Calculated properties

When K3TiCl7 in Cm, monoclinic is calculated with r²SCAN+rVV10 shifted to the HSE06 gap, the lowest photon energy with direct absorption coefficient α_dir ≥ 1 μm⁻¹ is 3.20 eV, the calculated absorption edge offset above E_g is 0.02 eV, the lowest photon energy with direct absorption coefficient α_dir ≥ 10 μm⁻¹ is 3.36 eV, the direct-transition absorption coefficient α(589 nm) is 0.00 per μm and the ideal PCE at 0.5 μm absorber thickness (direct transitions only) is 2.8 %. When LiBiAs2O7 in C2 is calculated with r²SCAN shifted to the HSE06 gap with spin–orbit coupling, the lowest photon energy with direct absorption coefficient α_dir ≥ 1 μm⁻¹ is 4.02 eV, the calculated absorption edge offset above E_g is 0.04 eV, the lowest photon energy with direct absorption coefficient α_dir ≥ 10 μm⁻¹ is 4.30 eV, the direct-transition absorption coefficient α(589 nm) is 0.00 per μm and the ideal PCE at 0.5 μm absorber thickness (direct transitions only) is 0.0 %.